Compound  System  Method  Remark  Dissociation energy at 0 K [eV]
Cl atom loss from gas-phase FeOCl⁻ to give FeO⁻  -  ωB97M-V//ωB97X-D3(BJ)  not checked against measurements; spin-contaminated  5.12
TeO2Br⁻(g) → TeOBr(g) + O⁻(g)  -  ωB97M-V//ωB97X-D3(BJ)  not checked against measurements  5.27
gas-phase reaction (SiCl3)2O⁺ → SiCl3OSiCl2⁺ (rearranged) + Cl  parent molecule: hexachlorodisiloxane  ωB97M-V//ωB97X-D3(BJ)  not checked against measurements  1.04
the gas-phase dissociation SnH3(SiH3)⁻ → SnH3 + SiH3⁻  -  ωB97M-V//ωB97X-D3(BJ)  not checked against measurements; the ion is at best metastable  1.35
the gas-phase dissociation OsO2Cl⁻ → OsOCl⁻ + O  -  ωB97M-V//ωB97X-D3(BJ)  not checked against measurements; spin-contaminated  6.34
gas-phase dissociation AlMe2(NMe2)⁻ → AlMe2⁻ + NMe2  -  ωB97M-V//ωB97X-D3(BJ)  not checked against measurements; the ion is at best metastable  2.89
HfCl(OH)2⁻(g) → Hf(OH)2(g) + Cl⁻(g)  -  ωB97M-V//ωB97X-D3(BJ)  not checked against measurements  2.19
unimolecular decomposition of the free MnH(CO)4 cation to H + Mn(CO)4⁺  -  ωB97M-V//ωB97X-D3(BJ)  not checked against measurements; far from the other functionals; a ground state's spin is unsure  1.69
fragmentation [BaS]⁺ → [Ba]⁺ + S (gas phase)  -  ωB97M-V//ωB97X-D3(BJ)  not checked against measurements  3.32
gas-phase dissociation GaMeBr⁻ → GaMe + Br⁻  -  ωB97M-V//ωB97X-D3(BJ)  not checked against measurements  1.02
the gas-phase dissociation CFClI⁺ → CFCl + I⁺  -  ωB97M-V//ωB97X-D3(BJ)  not checked against measurements  3.59
the gas-phase dissociation AlMe2(OSiMe3)⁺ → AlMe2 + OSiMe3⁺ (rearranged)  -  ωB97M-V//ωB97X-D3(BJ)  not checked against measurements  2.93
gas-phase dissociation ZrCl2(OMe)⁻ → ZrCl(OMe)⁻ + Cl  -  ωB97M-V//ωB97X-D3(BJ)  not checked against measurements  5.24
gas-phase dissociation GaMe(OH2)⁺ → Ga(OH2)⁺ + CH3  -  ωB97M-V//ωB97X-D3(BJ)  not checked against measurements  0.78
gas-phase dissociation TaMeCl4⁻ → TaCl4 + CH3⁻  -  ωB97M-V//ωB97X-D3(BJ)  not checked against measurements  4.56
the gas-phase dissociation Si(nBu)Cl3⁺ → Si(nBu)Cl2 + Cl⁺  -  ωB97M-V//ωB97X-D3(BJ)  not checked against measurements  7.95
O atom loss from gas-phase SbOBr2⁻ to give SbBr2⁻  -  ωB97M-V//ωB97X-D3(BJ)  not checked against measurements; a ground state's spin is unsure  5.01
unimolecular decomposition of the free GeHF3 cation to H + GeF3⁺  -  ωB97M-V//ωB97X-D3(BJ)  not checked against measurements  0.45
gas-phase dissociation Ge(OH)(dmamp)⁻ (rearranged) → Ge(dmamp)⁻ (rearranged) + OH  dmamp: 1-dimethylamino-2-methyl-2-propoxo  ωB97M-V//ωB97X-D3(BJ)  not checked against measurements; the ion is at best metastable; a dipole-bound anion wouldn't show in this basis  3.99
the gas-phase dissociation WClBr2⁺ → WBr2 + Cl⁺  -  ωB97M-V//ωB97X-D3(BJ)  not checked against measurements; a ground state's spin is unsure  9.27
gas-phase unimolecular decomposition of the TiF3(NH3) cation to TiF2(NH3) + F⁺  -  ωB97M-V//ωB97X-D3(BJ)  not checked against measurements  16.22
TaClBr⁻(g) → TaBr(g) + Cl⁻(g)  -  ωB97M-V//ωB97X-D3(BJ)  not checked against measurements; includes a large, rough spin-orbit shift; a ground state's spin is unsure  3.10
gas-phase dissociation acnac⁺ (rearranged) → CH3NCCHC(O)CH3⁺ + CH3  parent molecule: the neutral radical of the 4-methylamino-3-penten-2-onato ligand  ωB97M-V//ωB97X-D3(BJ)  not checked against measurements  3.68
GeH2FCl⁻(g) → GeH2Cl(g) + F⁻(g)  -  ωB97M-V//ωB97X-D3(BJ)  not checked against measurements  2.65
InBrI⁻(g) → InI(g) + Br⁻(g)  -  ωB97M-V//ωB97X-D3(BJ)  not checked against measurements  1.56
gas-phase unimolecular decomposition of the TeO2F2 cation to TeO2F + F⁺  -  ωB97M-V//ωB97X-D3(BJ)  not checked against measurements  8.65
H atom loss from gas-phase SiH2(OH)⁻ to give SiH(OH)⁻  -  ωB97M-V//ωB97X-D3(BJ)  not checked against measurements  3.24
gas-phase unimolecular decomposition of the W(O)H cation to WH + O⁺  -  ωB97M-V//ωB97X-D3(BJ)  not checked against measurements  12.96
the gas-phase dissociation Nb(NtBu)F3⁺ → NbF3 + NtBu⁺ (rearranged)  -  ωB97M-V//ωB97X-D3(BJ)  not checked against measurements; a ground state's spin is unsure  2.12
fragmentation [SrBr]⁺ → [Sr]⁺ + Br (gas phase)  -  ωB97M-V//ωB97X-D3(BJ)  not checked against measurements  3.71
unimolecular gas-phase decomposition of the rearranged ZrH2F2 monocation to ZrHF2⁺ + H  -  ωB97M-V//ωB97X-D3(BJ)  not checked against measurements  2.22
gas-phase dissociation ZnMe(OH)⁺ → ZnMe⁺ + OH  -  ωB97M-V//ωB97X-D3(BJ)  not checked against measurements  1.47